DFT results

- TaTiSi$_{2}$C$_{4}$ in P3m1, trigonal: hybrid DFT (HSE06) E$_{form}$ -0.13 eV atom⁻¹
- MgCdTe$_{2}$ in P$\bar{4}$m2, tetragonal, (001) in-plane biaxial strain of +2.4%: LAK cell volume per atom 36.6 Å3/atom
- Hf$_{4}$PdAl in I422, tetragonal: DFT (r2SCAN) bulk elastic modulus 128 GPa
- FePdPt$_{2}$ in P4/mmm, tetragonal: DFT (PBEsol) cell volume per atom 14.2 Å3/atom